DFT-PBEsol run on sigma-Ta2Al, +2.4% biaxial strain in the (001) plane finished: mean density of states in a window of roughly ±0.4 eV centred on EF = 0.654 states/eV per atom, strain energy = 21.10 meV atom⁻¹, average in-plane stress (σxx + σyy)/2 (tensile > 0) = 8.156 GPa
r²SCAN+rVV10 run on monoclinic MgCo2AsP in Cm, monoclinic finished: mean density of states in a window of roughly ±0.4 eV centred on EF = 0.517 states/eV per atom
DFT (r2SCAN) run on monoclinic Pd2AlGe in P21/c, monoclinic finished: mean density of states in a window of roughly ±0.4 eV centred on EF = 0.250 states/eV per atom
GFN1-xTB (tight binding) run on trigonal GeSi3C3Sn in P3m1, trigonal finished: mean density of states in a window of roughly ±0.4 eV centred on EF = 0.100 states/eV per atom
DFT-PBEsol run on tetragonal Pd9NiAg2 in P4/mmm, tetragonal finished: mean density of states in a window of roughly ±0.4 eV centred on EF = 1.266 states/eV per atom, spin polarization near the Fermi level = -20.77 %
optB88-vdW run on orthorhombic La2NiP in Pnma, orthorhombic finished: mean density of states in a window of roughly ±0.4 eV centred on EF = 0.764 states/eV per atom
optB88-vdW run on Ta8Co2AlGa in P422 finished: mean density of states in a window of roughly ±0.4 eV centred on EF = 0.839 states/eV per atom
HISS run on V3Se in I-42m, +1.5% uniaxial strain along [001] finished: mean density of states in a window of roughly ±0.4 eV centred on EF = 0.442 states/eV per atom
vdW-DF-cx run on Cd3Y4Fe2 in P2/m, spins ferromagnetic finished: mean density of states in a window of roughly ±0.4 eV centred on EF = 0.900 states/eV per atom, spin polarization near the Fermi level = -20.89 %, max. atomic spin moment ms = 1.485 Bohr magnetons
r²SCAN+D3(BJ) run on hexagonal NbPt3S4Se4 in P-6m2, hexagonal finished: mean density of states in a window of roughly ±0.4 eV centred on EF = 0.576 states/eV per atom
DFT-PBEsol run on orthorhombic Cd2Al in Immm, orthorhombic finished: mean density of states in a window of roughly ±0.4 eV centred on EF = 0.356 states/eV per atom
r²SCAN+rVV10 run on orthorhombic PbSi4C7 in Amm2, orthorhombic (remark: doubtful) finished: mean density of states in a window of roughly ±0.4 eV centred on EF = 0.279 states/eV per atom
r²SCAN+SOC run on orthorhombic Sr4In2Cu6Sn3Ge5 in Fmm2, orthorhombic finished: mean density of states in a window of roughly ±0.4 eV centred on EF = 0.275 states/eV per atom
DFT (r2SCAN) run on Ti2Nb2RuAl7 in Imm2 finished: mean density of states in a window of roughly ±0.4 eV centred on EF = 0.527 states/eV per atom
WC run on orthorhombic B5Al3PSb7 in Pmm2, orthorhombic, -1.6% uniaxial strain along [100] finished: mean density of states in a window of roughly ±0.4 eV centred on EF = 0.092 states/eV per atom
SG4 run on Ba5Ga5Sn in P-6m2, +1.2% biaxial strain in the (0001) plane finished: mean density of states in a window of roughly ±0.4 eV centred on EF = 0.433 states/eV per atom
DFT-PBEsol run on monoclinic Ti5Te6Se2 in C2/m, monoclinic finished: mean density of states in a window of roughly ±0.4 eV centred on EF = 0.719 states/eV per atom, spin polarization near the Fermi level = 8.54 %, max. atomic spin moment ms = 0.312 Bohr magnetons
DFT-PBEsol run on monoclinic CdSnAsP in C2, monoclinic finished: mean density of states in a window of roughly ±0.4 eV centred on EF = 0.095 states/eV per atom
DFT (r2SCAN) run on tetragonal Ca7Sb3O2 in I4/mmm, tetragonal finished: mean density of states in a window of roughly ±0.4 eV centred on EF = 0.375 states/eV per atom, VRH shear modulus G = 29.99 GPa, E_VRH = 75.47 GPa, C11 = 102.9 GPa, C12 = 35.31 GPa, C13 = 40.36 GPa
r²SCAN+rVV10 run on monoclinic PbAs in C2/m, monoclinic, -1.5% uniaxial strain along [001] finished: mean density of states in a window of roughly ±0.4 eV centred on EF = 0.182 states/eV per atom, strain energy = 1.201 meV atom⁻¹, axial stress under uniaxial loading (tensile positive) = -0.902 GPa
r²SCAN+rVV10 run on rhombohedral Sc8Se3 in R-3m, rhombohedral finished: mean density of states in a window of roughly ±0.4 eV centred on EF = 1.052 states/eV per atom
DFT-PBEsol run on HfCoSi in Pnma, -2.4% biaxial strain in the (001) plane finished: mean density of states in a window of roughly ±0.4 eV centred on EF = 0.687 states/eV per atom, strain energy = 16.46 meV atom⁻¹, average in-plane stress (σxx + σyy)/2 (tensile > 0) = -7.982 GPa
optB88-vdW run on TaCoSe5 in Cmcm finished: mean density of states in a window of roughly ±0.4 eV centred on EF = 0.655 states/eV per atom
r²SCAN+D3(BJ) run on triclinic C20H20F6O4PS12 in P-1, triclinic, at 3 GPa finished: mean density of states in a window of roughly ±0.4 eV centred on EF = 0.059 states/eV per atom
DFT-PBEsol run on monoclinic Mg3Pb3Cu4In4 in Cm, monoclinic, Cm order with 38% unlike pairs finished: mean density of states in a window of roughly ±0.4 eV centred on EF = 0.356 states/eV per atom
DFT (LDA) run on tetragonal CoPt3Al12 in P4/mmm, tetragonal finished: mean density of states in a window of roughly ±0.4 eV centred on EF = 0.404 states/eV per atom
DFT (r2SCAN) run on orthorhombic Pd2As in Cmc21, orthorhombic, -2.4% biaxial strain in the (001) plane finished: mean density of states in a window of roughly ±0.4 eV centred on EF = 0.358 states/eV per atom, strain energy = 7.707 meV atom⁻¹, average in-plane stress (σxx + σyy)/2 (tensile > 0) = -3.148 GPa
DFT-PBEsol run on WTiTa2O8 in Cm finished: mean density of states in a window of roughly ±0.4 eV centred on EF = 0.191 states/eV per atom
HSE12s run on monoclinic SbAs in C2/c, monoclinic (remark: doubtful: the cells may differ in a second way, such as a distortion that only some of them made, so their differences needn't come from the stated change) finished: mean density of states in a window of roughly ±0.4 eV centred on EF = 0.122 states/eV per atom
r²SCAN+SOC run on monoclinic Ba3Sr3Pb2SbGe3 in C2, monoclinic, +2% biaxial strain in the (010) plane finished: mean density of states in a window of roughly ±0.4 eV centred on EF = 0.509 states/eV per atom
PBEsol+SOC run on hexagonal SrCaPt6Al4 in P6/mmm, hexagonal, on the lattice of SrCaPt6Ga4 (remark: doubtful) finished: mean density of states in a window of roughly ±0.4 eV centred on EF = 0.283 states/eV per atom
MS-B86bl run on orthorhombic Al2IrCrO8 in Cmmm, orthorhombic, on the lattice of Sc2IrCrO8 finished: mean density of states in a window of roughly ±0.4 eV centred on EF = 0.395 states/eV per atom, spin polarization near the Fermi level = 13.43 %, max. atomic spin moment ms = 2.234 Bohr magnetons